Calculated properties

r2SCAN run on HfCuAl [Imm2] finished: R(450 nm) = 42 %, R(550 nm) = 45 %, R(633 nm) = 50 %, R(650 nm) = 51 %